Simulation summary

DFT-r2SCAN gives Y4SiPSe2 (P2/m) an elastic constant C11 of 148 GPa, an elastic constant C12 of 39.8 GPa, an elastic constant C13 of 50.2 GPa, an elastic constant C22 of 148 GPa, an elastic constant C23 of 50.8 GPa and an elastic constant C33 of 131 GPa.
r²SCAN+rVV10 gives BiAcOSe2 (P4/nmm) an EFG Vzz (O) of 0.85 ×10²¹ V/m², a (Vxx − Vyy)/Vzz at the O site of 0.00, a size of the O NMR quadrupolar coupling CQ of 0.527 MHz and a highest zero-field quadrupole resonance frequency of the O nuclei of 0.158 MHz.